{"compound": "Cd4Se3S", "space_group": "No. 215", "method": "PBE0", "remark": "doubtful: it includes the strain energy of another functional's geometry", "mixing enthalpy with respect to F-43m CdSe and F-43m CdS [meV per atom]": 4.402}
{"compound": "Cd4SeS3", "space_group": "No. 215", "method": "PBE+D3", "mixing enthalpy with respect to F-43m CdSe and F-43m CdS [meV per atom]": 4.338}
{"compound": "Cd3SeS2", "space_group": "No. 44", "method": "r2SCANh", "remark": "doubtful: it includes the strain energy of another functional's geometry", "mixing enthalpy with respect to F-43m CdSe and F-43m CdS [meV per atom]": 3.149}